First-principles data

Calculations on a free-standing (011) film of 6 cation layers cut from polar orthorhombic (Pca21) ZrO2 (polar axis c, with 1 × (OH⁻ added on the positive face and H⁺ added on the negative face) per 38 Å² cell) with r²SCAN+rVV10 (remark: not checked against measurements) yield an average cation Bader charge in cation layer 1 (counted from the positive polar surface) of 2.63 e, an average cation Bader charge in cation layer 2 (counted from the positive polar surface) of 2.66 e, an average cation Bader charge in cation layer 3 (counted from the positive polar surface) of 2.68 e, an average cation Bader charge in cation layer 4 (counted from the positive polar surface) of 2.67 e, an average cation Bader charge in cation layer 5 (counted from the positive polar surface) of 2.69 e and an average cation Bader charge in cation layer 6 (counted from the positive polar surface) of 2.62 e.
Calculations on an unsupported 8-cation-layer HfO₂ (011) slab cleaved from the monoclinic P21/c phase (2-by-1 cell, both faces clean) with r²SCAN+rVV10 (remark: not checked against measurements) yield an average net cation charge from Bader analysis in cation layer 1 from the surface, mean of both surfaces of 2.58 e, an average net cation charge from Bader analysis in cation layer 2 from the surface, mean of both surfaces of 2.64 e, an average net cation charge from Bader analysis in cation layer 3 from the surface, mean of both surfaces of 2.65 e and an average net cation charge from Bader analysis in cation layer 4 from the surface, mean of both surfaces of 2.65 e.
With r²SCAN+rVV10, we obtain for a substrate-free Hf₀.₅Zr₀.₅O₂ film with a thickness of 6 cation layers, cut parallel to the (010) plane of the polar Pca21 crystal (P ∥ c, alternating Hf/Zr planes, 1 H₂O(ads)/27 Å² on each face) (remark: not checked against measurements) an average net cation charge from Bader analysis in cation layer 1 from the surface, mean of both surfaces of 2.63 e, an average net cation charge from Bader analysis in cation layer 2 from the surface, mean of both surfaces of 2.66 e and an average net cation charge from Bader analysis in cation layer 3 from the surface, mean of both surfaces of 2.67 e.